Compound; Space group; Method; Result
Hf-Mo-Zn compound Hf2MoZn; P4/mmm; r²SCAN; ρ × λ (worst axis) 14.1 ×10⁻¹⁶ Ω m²
Li-Hg compound Li8Hg3; R-3m; r²SCAN; ρ × λ (worst axis) 16.1 ×10⁻¹⁶ Ω m²
Pd5Ga; C2/m; r²SCAN; ρ × λ (worst axis) 14.2 ×10⁻¹⁶ Ω m²
Ba8RhAu2Sn; P2/m; r²SCAN; ρ × λ (worst axis) 56.2 ×10⁻¹⁶ Ω m²
La2Pd6AuB (lanthanum palladium gold boride); C2/m; r²SCAN; ρ × λ (worst axis) 33.5 ×10⁻¹⁶ Ω m²
NiVSe2 (nickel vanadium selenide); P2_1/m; r²SCAN; "ρ × λ (worst axis) 77.6 ×10⁻¹⁶ Ω m²; current spin polarisation P 29 %"
Ta4NiRh; I422; r²SCAN; ρ × λ (worst axis) 16.8 ×10⁻¹⁶ Ω m²
CoPd9Cu2; P4/mmm; r²SCAN; "ρ × λ (worst axis) 9.01 ×10⁻¹⁶ Ω m²; current spin polarisation P 34 %"
Cu2Sb3 (copper antimonide); R-3c; r²SCAN; ρ × λ (worst axis) 13.3 ×10⁻¹⁶ Ω m²
Pd-Zn-Bi compound Pd12ZnBi3; P4/mmm; r²SCAN; ρ × λ (worst axis) 62.8 ×10⁻¹⁶ Ω m²
Sc-Ni-Cu compound Sc2Ni2Cu; Immm; r²SCAN; ρ × λ (worst axis) 24.5 ×10⁻¹⁶ Ω m²
Y2Fe6Ge3 (yttrium iron germanide); P-62m; r²SCAN; ρ × λ (worst axis) 39.4 ×10⁻¹⁶ Ω m²
W2MnB2 (tungsten manganese boride); Immm; r²SCAN; "ρ × λ (worst axis) 10.4 ×10⁻¹⁶ Ω m²; current spin polarisation P -24 %"
Y-Ni-Pt compound Y2Ni5Pt5; Pmmm; r²SCAN; "ρ × λ (worst axis) 16.2 ×10⁻¹⁶ Ω m²; current spin polarisation P 16 %"
TiPt6Sb (titanium platinum antimonide); P4/mmm; r²SCAN; ρ × λ (worst axis) 22.2 ×10⁻¹⁶ Ω m²
Nb3Ru4Ge (niobium ruthenium germanide); R-3m; r²SCAN; "ρ × λ (worst axis) 25.4 ×10⁻¹⁶ Ω m²; current spin polarisation P 23 %"
CaPd5Si (calcium palladium silicide); P4/mmm; r²SCAN; ρ × λ (worst axis) 22.8 ×10⁻¹⁶ Ω m²
Sc-Pd-Au-In compound Sc3PdAuIn3; P-6; r²SCAN; ρ × λ (worst axis) 24.3 ×10⁻¹⁶ Ω m²
Ba-Rh-Zn compound Ba3RhZn; Pmmn; r²SCAN+rVV10; ρ × λ (worst axis) 35.7 ×10⁻¹⁶ Ω m²
Y2Cu; C2/m; r²SCAN; "ρ × λ (worst axis) 44.0 ×10⁻¹⁶ Ω m²; current spin polarisation P -18 %"
LaAuAl4; Cmcm; r²SCAN; ρ × λ (worst axis) 27.1 ×10⁻¹⁶ Ω m²
Rh-Pt-Zn-In compound RhPtZnIn; Pmmm; r²SCAN; ρ × λ (worst axis) 22.3 ×10⁻¹⁶ Ω m²
Ba-In-Sn compound BaInSn3; Cmcm; r²SCAN; ρ × λ (worst axis) 145 ×10⁻¹⁶ Ω m²
Hf-Ti-W compound HfTiW14; Cmmm; r²SCAN; ρ × λ (worst axis) 12.8 ×10⁻¹⁶ Ω m²